DFT results

Calculations on an O atom (of a hydroxyl; neighbours Zn at 2.08 Å (which has 4 O), Zn at 2.13 Å (5 O), Zn at 2.16 Å (5 O); H at 0.978 Å; 0.98 Å from the defect) at interstitial H (charge -1; as a hydroxyl; nearest metals Zn at 2.3 Å, Zn at 2.4 Å, Zn at 2.8 Å, Zn at 2.8 Å and In at 2.8 Å) in amorphous In-Ga-Zn oxide (In:Ga:Zn = 5:1:6) with r²SCAN ΔSCF (remark: a learned potential made the glass; it may ionize in a larger cell; metals trap two of the electrons, and in HSE06 such forms are almost never as stable as charge +1; includes a lasting rearrangement of the glass; without the cell's charged background, about 0.2 eV higher per unit of positive charge) yield an O 1s core-level shift (CLS) from the mean O binding energy in the pristine film of 0.79 eV.